Simulation summary

## MoSe₉W₂ in Cmmm
PBE+rVV10L results
calculated band gap: 0.00 eV

## PdNiSi2 in Pmn21
PBEsol results
calculated band gap: 0.00 eV

## Au₃In in Cmmm
r2SCAN results
calculated band gap: 0.00 eV

## Pb₃SnTe₄ in Pm-3m
HSE06 results
calculated band gap: 0.21 eV

## InLi₃Se₂ in Cmme, at 1 GPa
PBE+D3 results
calculated band gap: 0.00 eV

## calcium titanium trioxide (CaTiO₃) in P4mm
HSE06 results
calculated band gap: 3.78 eV
experiment: CaTiO3 (perovskite): band gap = 3.5 eV (approximate value)

## indium(II) selenide (InSe), two-dimensional crystal, -0.5% biaxial strain in its plane
vdW-DF-cx results
calculated band gap: 1.76 eV

## HfS₅Se₅V₄ in P3m1, at 4 GPa
optB86b-vdW results
remark: doubtful
calculated band gap: 0.00 eV